[r²SCAN] bare Si0.5Ge0.5(100), with buckled dimers (p(2×2)), recoil ejection of Ge from the surface, kick along the outward normal to the Ge atom, which has 1 Ge-Ge and 2 Ge-Si bonds to the surface and lies 0.01 Å below the highest atom, 1.22 nm² cell at 0 K (remark: not checked against measurements): ΔE for removal of neutral Ge to infinity (all atoms frozen) = 5.65 eV
[harmonic transition-state theory on RPBE//rev-vdW-DF2] elementary step *N(CH3)2 + *N2H4 → *HN(CH3)2 + *NH2NH on the Mo(321) surface (remark: a much lower path may exist): log10 of the site-normalized forward rate constant in s⁻¹ at unit coverages, 200 °C = -1.1, log10 of the site-normalized forward rate constant in s⁻¹ at unit coverages, 300 °C = 1.3, log10 of the site-normalized forward rate constant in s⁻¹ at unit coverages, 400 °C = 2.9, common logarithm of the rate constant of the back reaction in s⁻¹ per site, at 300 °C and unit coverages = 2.1
[PBE0-D3(BJ)//ωB97X-D3(BJ)] gas-phase ion-pair dissociation e⁻ + GeH2Br → GeHBr⁺ + H⁻ + e⁻ (remark: not checked against measurements): thermochemical onset at 0 K = 10.44 eV
[ωB97M-V//PBE0-D3(BJ)] gas-phase reaction Hf(OEt)4 + H2O → Hf(OH)(OEt)3 + EtOH (remark: not checked against measurements): reaction enthalpy ΔHr at T = 298 K = 8.6 kJ/mol, Gibbs free energy of reaction at 298 K and 1 bar = 5 kJ/mol, Gibbs free energy of reaction at 500 K and 1 bar = -1 kJ/mol, Gibbs free energy of reaction at 700 K and 1 bar = -7 kJ/mol
[r2SCAN-D4/SMD//B3LYP-D4] formation of CH3(NHCH3) and SiF(NH2)3 from Si(NH2)3(N(CH3)2) and HF in aqueous solution, undissociated molecules at 1 mol/L in pure water, no explicit solvent (remark: checked against only a few measurements; the continuum hydrates HF too weakly): change in Gibbs energy on reaction at 25 °C = -118.9 kJ/mol
[binary-encounter-Bethe (BEB) theory on Hartree-Fock orbitals with an ωB97M-V threshold] gaseous AsOI2, name: diiodooxoarsenic (remark: not checked against measurements): electron-impact TICS at 10 eV = 0.0737 Å², electron-impact TICS at 12 eV = 1.07 Å², electron-impact TICS at 15 eV = 3.57 Å², electron-impact TICS at 20 eV = 7.09 Å², electron-impact TICS at 30 eV = 11.3 Å², electron-impact TICS at 50 eV = 14.0 Å²
[rev-vdW-DF2] the reaction iPr-dad* → 2 CH3CH(CH3)NCH* on Ni(111), iPr-dad: 1,4-diisopropyl-1,4-diazabutadiene: transition-state C–C bond length for the bond being broken = 1.88 angstrom, ν_imag of the transition state (magnitude, slab frozen) = 410 cm^-1, q_Bader(ads) at the TS = -0.70 e, ZPE(TS) − ZPE(reactant state) = -0.05 eV
[B3LYP-D4/C-PCM] second transition state in the aqueous cleavage of the Si-O bond of Si(OH)3-OSi(OH)3 (a cluster model of SiO2) by water (helped by H2PO4⁻), 3 further explicit waters, etchant at 1 mol/L, associative path; at this point: Si-O breaks and H transfer: Si(central)–O(leaving) bond length = 1.892 angstrom, unsigned wavenumber of the imaginary mode = 641 cm^-1